DFT results

| Compound | Symmetry | Case | Theory | Phonon frequency below which 50% of the heat is carried for a grain size of 100 nm [cm^-1] | Phonon frequency below which 90% of the heat is carried for a grain size of 100 nm [cm^-1] |
|---|---|---|---|---|---|
| AgPdF$_6$ | P-1 | absolute temperature 300 K | r2SCAN | 47 | 124 |
| CaTi2SnO6 | Amm2 | at 300 K | r2SCAN | 87 | 395 |
| ordered In$_{0.5}$Ga$_{0.5}$N | I-42d | absolute temperature 600 K | r2SCAN | 109 | 216 |
| calcium gallium sulfide | Fddd | absolute temperature 300 K | r2SCAN | 50 | 112 |